DFT results

compound  system  functional  remark  distance from the K atom to its nearest neighbour, As (charge -1) [Å]
luzonite-type Ga0.75Al0.25As  K_i, chemically ordered alloy  r²SCAN  this charge state isn't settled  2.82